Computed values

formula, space group, system, method, remark, result
trigonal InGaAlP3, #156, -, GGA-PBEsol, -, incompressibility 78 GPa
Nb3Mo3RuCu, Pmm2, -, HSEsol, -, V/N 15.3 Å³ per atom
cubic RuRhZnSn, #216, -, r2SCAN+SOC, -, average DOS within approximately ±0.2 eV of the Fermi level 0.288 states/eV per atom; avg. Fermi velocity vF 7.787 10⁵ m/s
monoclinic BaBiO3, C2/m, -, MS2, doubtful: it includes the strain energy of another functional's geometry, formation energy -2.01 eV per atom
cubic InCu4Sn, #216, -, PET-MAD-S 1.6 (machine-learned potential), without LO-TO splitting, highest-frequency Γ mode without LO–TO splitting 270 cm⁻¹
BaPtWO6, P312, -, r²SCAN, -, D_calc 7.344 g/cm3; average nearest-neighbor distance 2.022 Å; a-axis length 5.294 Å; lattice constant c 5.704 Å; average W-site bond length (6 nearest neighbors) 1.928 Å
tetragonal Mg2Sc2Cu, #139, -, r2SCAN+rVV10, -, average DOS within approximately ±0.2 eV of the Fermi level 0.636 states/eV per atom
monoclinic PbSi2CGe2, #8, -, GAM, -, average DOS within approximately ±0.4 eV of the Fermi level 0.061 states/eV per atom
monoclinic Ba3Sr5Si16, #6, -, rev-vdW-DF2, doubtful: it includes the strain energy of another functional's geometry, mixing enthalpy with respect to Pnma BaSi2 and Pnma SrSi2 32.26 meV atom⁻¹
rhombohedral MgZnSe2, #166, +1% isotropic strain within the (0001) plane, r²SCAN, -, V/N 19.9 Å³ per atom
tetragonal ZrPdAg, #129, -, MACE-MPA-0 (machine-learned potential), without LO-TO splitting, highest-frequency Γ mode without LO–TO splitting 205 cm⁻¹
tetragonal FeRh3Al2, #123, uniaxial [100] strain of +3%, PBEsol+SOC, -, average DOS within approximately ±0.2 eV of the Fermi level 0.564 states/eV per atom; largest on-site spin moment 3.144 Bohr magnetons; largest magnitude of the atomic orbital moment μL 0.067 Bohr magnetons